Computed values

At the DFT (r2SCAN) level, Y₂Sc₂Si₂C [I4/mmm, tetragonal] (remark: metallic, and in good metals electrons carry most of the heat) shows a K/G of 1.32, a longitudinal speed of sound of 6.95 km/s, a vt of 4.27 km/s, an average sound velocity of 4.71 km/s, a TD of 512 K and a minimum lattice thermal conductivity κ_min of 1.1 W/mK. According to r2SCAN+rVV10, Cs3KMg2Cl8 [P-3m1] has an avg. Bader vol. (Cs) of 41.1 Å³, an avg. Bader vol. (K) of 19.0 Å³, an avg. Bader vol. (Mg) of 5.9 Å³ and an avg. Bader vol. (Cl) of 39.3 Å³. At the r2SCAN+rVV10 level, CsPaPt₂Sb₂ [P-3m1, trigonal] shows a DOS at EF with SOC of 0.59 per eV per atom. According to r2SCAN + SOC, KBeScS₃ [Cmcm, orthorhombic] has a spin splitting ΔEVB of 0.00 meV, a valence-band linear Rashba/Dresselhaus spin-splitting coefficient of 0.00 eV Å, a spin-splitting energy ΔE (CB) of 0.00 meV and a spin-splitting coefficient αCB of 0.00 eV Å. At the DFT (r2SCAN) level, ScNiPdAu [I-4m2, tetragonal] shows a real part of the dielectric constant at a wavelength of 633 nm of 0.39 and a dielectric loss factor ε″ at 633 nm wavelength of 23. According to r2SCAN+U, K₂CuF₄ [I4/mmm, tetragonal] has a magnitude of the Cu quadrupole coupling constant of 152 MHz and a highest Cu NQR frequency of 75.9 MHz. According to DFT (r2SCAN), CeRu₂B₂ [Fddd, orthorhombic] has a D(EF) of 0.83 per eV per atom. At the DFT (r2SCAN) level, Ca₄In₂N [I4₁/amd, tetragonal] shows a formation energy of -0.80 eV/atom. At the DFT (r2SCAN) level, Sc4Au2O [I4/mmm] shows an interband ε2 averaged over 800–2500 nm of 21. According to DFT (r2SCAN), Sr₃Ga₃Ge₂TaO₁₄ [P321, trigonal] has an energy separation ΔE to the next valence band of 0.00 eV. At the r2SCAN+rVV10 level, BaY₂Se₃ [P-3m1, trigonal] shows a reflectance at 450 nm of 7 %, a reflectance at 550 nm of 10 %, a reflectance at 633 nm of 52 % and a reflectance at 650 nm of 59 %. At the DFT (r2SCAN) level, Hf₄GaBi [I422, tetragonal] shows a free-carrier plasma energy without interband screening of 3.20 eV, a lowest unscreened intraband plasma energy over electric-field directions of 2.56 eV, a lowest bulk plasmon energy of 15.45 eV, an αs (opaque sample) of 48 %, a VLT (10 nm film) of 27 % and a hyperbolic bandwidth of 0.00 eV. At the DFT (r2SCAN) level, Hf6FeCo [Amm2] shows a magnetic moment per atom of 0.00 μ_B/atom. At the DFT (r2SCAN) level, β-PaH3 [Pm-3n] shows a lightness in the CIE L*a*b* color space of 63, a CIE 1976 a* coordinate of 3, a CIE b* of 5 and a CIELAB chroma of 6. At the DFT (r2SCAN) level, SrAgAl₃ [Cmcm, orthorhombic] shows a hyperbolic bandwidth of 0.00 eV and an interband ε2 averaged over 800–2500 nm of 36. According to r2SCAN+rVV10, TcHBrCl₆ [P1, triclinic] has a formation energy relative to the convex hull of 32 meV/atom, a cohesive energy of 2.75 eV/atom and a mass density of 2.77 g/cc. At the DFT (r2SCAN) level, Sc₄CSeS₂ [P2/m, monoclinic] shows a real part of the dielectric constant at a wavelength of 633 nm of 4.2 and a dielectric loss factor ε″ at 633 nm wavelength of 4.4. According to DFT (r2SCAN), WNi₂Si₃ [Pmc2₁, orthorhombic] has an interband ε2 averaged over 800–2500 nm of 17. At the r2SCAN+U+rVV10 level, Cs₂SrMnBr₆ [P-3m1, trigonal] shows an average volume per atom of 36.5 Å³/atom. According to r2SCAN+U, Cs2TlVF6 [R-3m] has an avg. Bader vol. (Cs) of 34.9 Å³, an avg. Bader vol. (Tl) of 26.6 Å³, an avg. Bader vol. (V) of 7.7 Å³ and an avg. Bader vol. (F) of 15.4 Å³. According to DFT (r2SCAN), ZrMnNi [Amm2, orthorhombic] has a D(EF) of 0.61 per eV per atom. According to DFT (r2SCAN), Y₅PdIn₄ [P4/mmm, tetragonal] has a mean net atomic charge of Y from Bader analysis of 1.45 e, a mean net atomic charge of Pd from Bader analysis of -1.78 e and a mean net atomic charge of In from Bader analysis of -1.37 e. According to DFT (r2SCAN), Ca₃MgSn₁₂ [P4/mmm, tetragonal] has a real part of the dielectric constant at a wavelength of 633 nm of -34 and a dielectric loss factor ε″ at 633 nm wavelength of 19. At the DFT (r2SCAN) level, PdPtIn₂ [P4/mmm, tetragonal] shows a mean net atomic charge of Pd from Bader analysis of -0.56 e, a mean net atomic charge of Pt from Bader analysis of -0.99 e and a mean net atomic charge of In from Bader analysis of 0.78 e.